When one impact of a neutral 15 eV Ar atom on uncovered amorphous Al2O3 surface (0 K slab, normal-incidence trajectory whose line lies 0.79 Å from O 0.6 Å under the top and 0.88 Å from Al 1.2 Å under the top) is calculated with r²SCAN molecular dynamics (remark: the total energy wasn't well conserved; one trajectory, not a mean; a learned potential made the glass), the greatest recoil energy of any of the slab's Al atoms is 2.63 eV and the greatest recoil energy of any of the slab's O atoms is 3.01 eV.